rev-vdW-DF2 run on α-cristobalite SiO2(101) slab bearing 4.9 single silanols (≡Si-OH) per square nanometer of surface, band of the torsion of OH bonded to Hf (one mode per cell) at the reacting site before the step Hf-O-H* + AlMe3 → Hf-O-AlMe2* + CH4 (earlier: HfCl4 binds at O-H and loses Cl as HCl, then H2O replaces the grafted group's Cl with OH, releasing HCl (three times)), supercell cross-section 1.6 nm² (remark: not checked against measurements; less sure, as it couples to atoms that were held) finished: infrared band strength per cell for out-of-plane polarisation = 18 km/mol